Computed values

1. amorphous mixed oxide of indium, gallium and zinc in the atomic proportions 3:1:2, In atom (with a share of the trapped electrons; neighbours O at 2.14, 2.18 and 2.28 Å; nearest metal Zn at 2.88 Å; 1.65 Å from the defect) at an O vacancy (charge 0; the missing O was bonded to 1 In and 3 Zn; nearest metals In at 1.7 Å, Zn at 2.0 Å, Zn at 2.3 Å, Zn at 2.5 Å and Zn at 3.4 Å): r2SCAN ΔSCF (remark: not checked against measurements; a learned potential made the glass; it may ionize in a larger cell) In 3d core-level shift (CLS) from the mean In binding energy in the pristine film -0.55 eV
2. acid-mediated (H3O⁺) hydrolytic scission of the Si–O bond in aqueous Si(OH)3-OZr(OH)3 (a molecular model of zirconium silicate), 3 additional explicit water molecules, 1 M etchant, associative mechanism: r2SCAN-D4/SMD//B3LYP-D4 (remark: this method missed its lab check; the change with temperature is unreliable; the metal has fewer neighbors than in many solids, so may react far more easily than its film; the metal may hold too few waters; forms with a further bridge, which can be much lower, were left out) log10(k_Eyring/s⁻¹) per bond at 80 °C with 1 mol/L etchant 1.7, log10(k_Eyring/s⁻¹) per bond at 160 °C with 1 mol/L etchant 3.6
3. ZnSe in F-43m, #216, γ-line for a rigid shift of 1/6[11-2] on the (111) plane, glide set, free-hole concentration of 10×10²⁰ cm⁻³: HSE06 on r2SCAN geometries (remark: not checked against measurements) γus (normal relaxation only) 590 mJ/m², γ-surface energy at the full slip vector, atoms relaxed only perpendicular to the slip plane 11.2 mJ/m²
4. HfO2 in P21/c, baddeleyite structure, axes a < b < c, β = 100°, in tension along [101], other stresses relaxed: RPBE Cauchy stress at 1% tensile strain 2.06 GPa, Cauchy stress at 2.5% tensile strain 4.60 GPa, Cauchy stress at 3.8% tensile strain 5.89 GPa, Cauchy stress at 4.4% tensile strain 6.15 GPa, Cauchy stress at 5% tensile strain 5.98 GPa, Cauchy stress at 7.5% tensile strain -1.15 GPa
5. adsorption of Ru(acac)3 on bare W(110), molecularly adsorbed at 0.67 per nm²: rev-vdW-DF2 (remark: the same calculation in r2SCAN+rVV10 missed its lab check; partly dissociated, with a bond stretched by over 18%; at best metastable, as a reacted form is lower in r2SCAN+rVV10) E_slab+ads − E_slab − E_ads,free -5.93 eV
6. corundum (Al2O3), interstitial Co, ground-state configuration in each charge state: HSE06 (remark: the supercell may bias an open shell's anisotropy; not checked against measurements) change in defect formation energy at -1.5% volumetric strain under hydrostatic deformation, charge state +2, Fermi level at the VBM 301 meV, change in defect formation energy at +1.5% volumetric strain under hydrostatic deformation, charge state +2, Fermi level at the VBM -291 meV, ΔE_form (-2% biaxial strain, (001) plane, q = +2, EF at VBM) 465 meV, ΔE_form (+2% biaxial strain, (001) plane, q = +2, EF at VBM) 15 meV, ΔEf (q = +2, EF = E_VBM) at -1% strain under uniaxial stress along [100] 78 meV, ΔEf (q = +2, EF = E_VBM) at +1% strain under uniaxial stress along [100] 4 meV
7. nitrogen incorporated in place of oxygen in an amorphous oxide of In, Ga and Zn in the atomic ratio 3:1:1, O site, first coordination shell in the undefected structure: 3 In at 2.03, 2.06, 2.09 Å: DD-PBE0 (remark: a learned potential made the glass; not checked against measurements, and a related check on crystals missed; one site in one model) ΔE for filling V_O with ½N2 (q = 0 → -1, EF = E_CBM, negative if favorable) 1.19 eV, ΔE for filling V_O with ½N2 (q = +2 → -1, EF = E_CBM, negative if favorable) 0.75 eV
8. interstitial B at the Σ3 (111)[1-10] STGB in CsCl-structured RuAl, segregant areal density 1.62 nm^-2: r2SCAN (remark: the solute changed the boundary's structure) shortest boron-ruthenium distance 1.94 angstrom, shortest boron-aluminum distance 2.16 angstrom, Bader-analysis charge state of the boron solute (negative = electrons gained) -0.41 e, expansion normal to the boundary relative to the clean boundary 0.14 angstrom